{"compound": "Mg10AlAs", "space_group": "Amm2, No. 38", "system": "+2.4% uniaxial strain parallel to [010]", "method": "MACE-MPA-0 (machine-learned potential)", "V/N [Å³/atom]": 21.8}
{"compound": "Pb3STe2", "space_group": "P-3m1, No. 164", "method": "PET-OMAD-S (machine-learned potential)", "V/N [Å³/atom]": 30.7}
{"compound": "ZrGeSi2O8", "space_group": "P2/m, No. 10", "system": "+2% biaxial (100) strain at constant perpendicular cell length", "method": "DFT-LDA", "orientationally averaged effective hole mass (harmonic average) [m_e]": 1.712}
{"compound": "Fe3Pt2Pd3Ag4", "space_group": "P2/m", "method": "PET-OMat-S (machine-learned potential)", "remark": "not the ground state; without LO-TO splitting", "top zone-centre optical mode [cm⁻¹]": 204}